PBEsol+DMFT predicts that a CoAgAl₂(101̄0) slab in P3̄m1 (t_film = 9.8 Å) has a largest screened d-shell local moment in the paramagnetic phase of 0.494 μ_B, an instantaneous d-shell moment (maximum over sites) of 1.436 μ_B and a m*/m_band of 1.673.
PBEsol+DMFT gives Mg replacing vanadium (Mg_V) in C15 TaV₂ in Fd3̄m (1 of 16 replaced) a largest screened d-shell local moment in the paramagnetic phase of 0.203 μ_B and an instantaneous d-shell moment (maximum over sites) of 1.893 μ_B.